Task: estimate the harmonic transition-state theory on optB88-vdW//rev-vdW-DF2 result for Al(CH3)2* → Al(CH3)* + CH3* on Mo(321) (remark: the same calculation in rev-vdW-DF2 missed its lab check on barriers).
Answer: log10 of the forward rate constant in s⁻¹ (200 °C) 12.7, log10 of the forward rate constant in s⁻¹ (300 °C) 12.7, log10 of the forward rate constant in s⁻¹ (400 °C) 12.8 and log10 of the backward rate constant in s⁻¹ (300 °C, per site at unit coverages) 8.1

Q: What does harmonic transition-state theory on rev-vdW-DF2 give for BHBr* → BH* + Br* on W(110) (remark: this method missed its lab check on barriers)?
A: The log10 of the forward rate constant in s⁻¹ (200 °C) is 10.6, the log10 of the forward rate constant in s⁻¹ (300 °C) is 10.9, the log10 of the forward rate constant in s⁻¹ (400 °C) is 11.2 and the log10 of the backward rate constant in s⁻¹ (300 °C, per site at unit coverages) is 3.0.

Q: What does harmonic transition-state theory on r2SCAN+rVV10//rev-vdW-DF2 give for the reaction Ru(dmpd)* + O* → Ru(CH3C(CH)CHC(CH2)CH3)* + OH* on Ru(10-15) (dmpd: 2,4-dimethylpentadienyl) (remark: the same calculation in rev-vdW-DF2 missed its lab check on barriers)?
A: The log10 of the forward rate constant in s⁻¹ (200 °C, per site at unit coverages) is -3.9, the log10 of the forward rate constant in s⁻¹ (300 °C, per site at unit coverages) is -1.0, the log10 of the forward rate constant in s⁻¹ (400 °C, per site at unit coverages) is 1.1 and the log10 of the backward rate constant in s⁻¹ (300 °C, per site at unit coverages) is -2.8.

Q: What does harmonic transition-state theory on RPBE//rev-vdW-DF2 give for Al(N(CH3)2)(CH3)2* → Al(CH3)2* + N(CH3)2* on the Al-terminated γ-TiAl(110) surface (remark: further bonds break past the saddle)?
A: The log10 of the forward rate constant in s⁻¹ (200 °C) is 7.5, the log10 of the forward rate constant in s⁻¹ (300 °C) is 8.6, the log10 of the forward rate constant in s⁻¹ (400 °C) is 9.3, the log10 of the backward rate constant in s⁻¹ (300 °C, per site at unit coverages) is 9.1 and the log10 of the reaction probability per collision from the gas (300 °C) is -6.4.